Formula, Symmetry, Functional, Result
tetragonal Zr2ZnGa, No. 123, r²SCAN, unscreened free-carrier plasma energy ħω_p 3.92 eV; unscreened plasma energy (minimum over polarisation directions) 2.89 eV; lowest plasmon energy 15.65 eV; solar absorptance at zero transmittance 44 %; luminous transmittance of a 10 nm thick film 27 %; width of the photon-energy range with hyperbolic dispersion 0.00 eV
monoclinic CaSn(PO4)2, No. 15, r²SCAN, shear modulus G 48.6 GPa; elastic modulus (E) 120 GPa; Poisson coefficient 0.24; density 3.85 g/cm³; inverse volume compressibility 70.1 GPa; universal anisotropy 0.76
tetragonal CaZn12, No. 139, r²SCAN, unscreened free-carrier plasma energy ħω_p 6.17 eV; unscreened plasma energy (minimum over polarisation directions) 5.38 eV; lowest plasmon energy 11.65 eV; plasmonic quality factor −ε1/ε2 at 633 nm 0.50; solar absorptance at zero transmittance 24 %; luminous transmittance of a 10 nm thick film 12 %
trigonal HfZrZn2Ga2, No. 164, r²SCAN, "resistivity × MFP, worst axis 25.4 ×10⁻¹⁶ Ω m²"
Sr2Pt4Zn3Si, P-4m2, r²SCAN, plasma frequency 4.48 eV; root-mean-square Fermi velocity 5.82 ×10⁵ m/s; interconnect figure of merit ρλ 15.4 ×10⁻¹⁶ Ω m²; minimum plasma frequency 2.84 eV; largest principal value of ωp 5.10 eV; ρλ product along the best axis 12.1 ×10⁻¹⁶ Ω m²
orthorhombic BaPbSi2O6, No. 63, r²SCAN, ∂Eg/∂p 55.7 meV/GPa; calculated hydrostatic deformation potential of the gap (dE_g/dlnV) -3.72 eV; calculated derivative of the smallest direct gap with respect to ln V -3.64 eV; inverse volume compressibility 66.7 GPa
orthorhombic Zr5Ir6In, No. 71, r²SCAN, Im ε_inter at ħω = 3 eV 18; Im ε_inter at ħω = 5 eV 13
triclinic C9H5ClN2OS, No. 2, r2SCAN+rVV10, nearest-neighbour bond length d(C–H) 1.08 Å; nearest-neighbour bond length d(C–N) 1.16 Å; nearest-neighbour bond length d(C–O) 1.36 Å; distance between nearest carbon atoms 1.38 Å; nearest-neighbour bond length d(C–S) 1.73 Å; nearest-neighbour bond length d(C–Cl) 1.74 Å
cubic TiRuRhSn, No. 216, r²SCAN, Im ε_inter at ħω = 0.5 eV 26; Im ε_inter at ħω = 0.75 eV 23; Im ε_inter at ħω = 1 eV 18; Im ε_inter at ħω = 1.25 eV 9.3; Im ε_inter at ħω = 1.5 eV 15; Im ε_inter at ħω = 2 eV 20
monoclinic C13H12ClNO, No. 4, r2SCAN+rVV10, electron density-of-states effective mass 4.3 m₀; conduction band effective density of states Nc at room temperature 2.2e+20 per cm³; energy distance from the lowest conduction band to the next 0.00 eV; hole effective mass 12 m₀; hole density-of-states effective mass 11 m₀; effective density of states for holes at room temperature 9.3e+20 per cm³
Ca2RuNbO6, P21/m, r²SCAN, density of states at the Fermi energy 0.082 per eV per atom
CsKPbF6, P312, HSE06, calculated VBM–CBM gap 5.85 eV
orthorhombic Cu2SbAs, No. 38, r²SCAN, principal EFG component Vzz at the Sb site -27.0 ×10²¹ V/m²; asymmetry parameter of the electric field gradient at Sb 0.22; magnitude of the Sb quadrupole coupling constant 354 MHz; highest ν_NQR(Sb) 105 MHz; principal EFG component Vzz at the As site -16.4 ×10²¹ V/m²; asymmetry parameter of the electric field gradient at As 0.07
UCuAsN, P4/nmm, r²SCAN, reflectance at a wavelength of 450 nm 42 %; reflectance at a wavelength of 550 nm 50 %; reflectance at a wavelength of 633 nm 56 %; reflectance at a wavelength of 650 nm 55 %
monoclinic Sr8Ag2P, No. 12, r2SCAN+rVV10, Bader volume averaged over Sr sites 41.6 Å^3; Bader volume averaged over Ag sites 51.9 Å^3; Bader volume averaged over P sites 44.7 Å^3
Sr6PN2F3, C2/m, r²SCAN, energy spacing of the two uppermost valence bands 0.05 eV